Computed values

Formula	Space group	System	Theory	Result
CuAsSe4	I-4, no. 82	-	PET-OMAD-S (machine-learned potential)	lowest zone-center optical phonon frequency (negative if imaginary) -37.02 cm⁻¹
SrPbMgH6	P3m1	-	PET-MAD-S 1.6 (machine-learned potential)	bulk modulus B0 30 GPa
CaAuGe2	Cmcm, no. 63	-	PBEsol	formation energy per atom -0.5 eV per atom
ZrSe2	-	2D sheet, with the lattice vectors of ZrS2	r2SCAN	mean nearest-neighbour distance 2.673 Å; thickness d from the bottommost to the topmost atom 3.226 Å; mean distance between the selenium site and the 3 closest atoms 2.673 Å
MgCdSeTe	R3m, no. 160	biaxially strained by +1% in the (10-10) plane	HSE06	volume per atom 31 A^3/atom
SrCd3Ga2	P6/mmm, no. 191	with the lattice vectors of SrAg3Ga2	PET-OMat-S (machine-learned potential)	elastic stiffness coefficient c44 24.83 GPa; Poisson's ratio νH in the Hill approximation 0.361; longitudinal wave velocity of the polycrystalline aggregate 3.845 km s⁻¹; speed of sound (shear waves, polycrystal) 1.794 km s⁻¹; ΘD (elastic) 216.7 K
AgGaSe2O8	C2/m, no. 12	uniaxial strain ∥ [001]: +3.6%, transverse dimensions constant	HSE12s	calculated band gap Eg 3.9 eV
Tl3CdBi	P21/m, no. 11	-	PBEsol	lowest zone-center optical phonon frequency (negative if imaginary) 21.91 cm⁻¹
Ta3O8	Pmma	-	HSE06	density of electronic states g(E) within roughly 0.4 eV on either side of the Fermi level 0.316 states/eV per atom
YMnPdGe2	I-4m2	on the lattice of YMnNiGe2	PBEsol	net magnetic moment μ 0.6 μB per atom
HfFe4Zn2Ge	P4/mmm	-	PBEsol+SOC	net magnetic moment μ 0.7 μB per atom
Ca2Ni2Cu	Immm, no. 71	-	PBEsol	lowest zone-center optical phonon frequency (negative if imaginary) 116.9 cm⁻¹